Computed values

At the r²SCAN+rVV10 level, Ga6As5N (P31m) shows a mixing enthalpy with respect to P63mc GaN and P63mc GaAs of 88.57 meV/atom. According to HISS, Ga2AsN (No. 8) has a mixing enthalpy with respect to P63mc GaN and P63mc GaAs of 229.9 meV/atom.